Simulation summary

HgCd₄Se₂Te₃ [No. 160]
functional: DFT (PBEsol)
mean atomic volume: 32 Å³/atom

Al₂Nb₃C [No. 213], Si_{C} defect, sublattice concentration 1/4
functional: hybrid DFT (HSE06)
calculated energy separation between the highest filled and lowest empty states: 0.000 eV

Sn₅Ge₂Si₅ [No. 1], v_{Ge}× defect (next to 2 Si and 2 Sn), 24 atoms per supercell
functional: vdW-DF3-opt1
calculated energy separation between the highest filled and lowest empty states: 0.000 eV

Sb₄STe₅ [No. 6]
functional: PET-OMat-S+D3(BJ) (machine-learned potential)
formation energy from the elements: -0.2 eV per atom

Ir2Co3 [I4/mmm]
functional: PBEsol+DMFT
largest local d moment surviving at long times in the paramagnet: 1.100 Bohr magnetons
instantaneous d-shell moment (maximum over sites): 1.703 Bohr magnetons

ZnBaSe₂ [No. 62]
functional: DFT (PBEsol)
Debye characteristic temperature from elastic data: 199.6 K

TaW2Mo3 [P4/mmm], neutral W vacancy, 24-atom cell
functional: r2SCAN+D3(BJ)-ATM
density of states within about 0.4 eV of the Fermi energy: 0.638 states/eV per atom

FeSbO4 [Cmmm]
functional: DFT (PBEsol)
remark: doubtful: it relaxed to a cell whose proportions differ from the given one's by over 8%
longitudinal sound velocity v_l (polycrystalline): 6.962 km s⁻¹
polycrystalline shear wave velocity: 3.762 km s⁻¹
Debye characteristic temperature from elastic data: 559.6 K